C₉H₉BrO [P2₁/c] by r²SCAN+rVV10 → m*_DOS (electrons) 8.8 m₀, effective density of states in the conduction band at 300 K 6.5e+20 cm⁻³, E_CB2 − E_CB1 0.00 eV, hole eff. mass 3.5 m₀, mh* (DOS) 6.6 m₀, VB effective density of states at 300 K 4.3e+20 cm⁻³
Hf₂IrPd [C2/m] by r2SCAN meta-GGA → heat of formation -0.89 eV per atom
Y₃Mg₃NiPt₂ [P6̄2m] by r2SCAN meta-GGA → compression modulus 85 GPa
LaPtP [P6₃/mmc] by r2SCAN meta-GGA → maximum ρλ over the transport axes 70.6 ×10⁻¹⁶ Ω m²
Rb₂H₇P₃O₉ [P1̄] by r2SCAN meta-GGA → volume 13.7 Å3/atom
Zr₂Rh₆B [Fm3̄m] by r2SCAN meta-GGA → heat of formation -0.88 eV per atom
Li2RhCl6 [P21/c] by r2SCAN meta-GGA → average Bader volume of Li 4.0 Å³, average Bader volume of Rh 12.6 Å³, average Bader volume of Cl 29.1 Å³
TiMoSb₄ [Cm] by r2SCAN meta-GGA → shortest Mo–Sb distance 2.78 Å, smallest antimony–antimony separation d_min 2.81 Å, shortest Ti–Sb distance 2.82 Å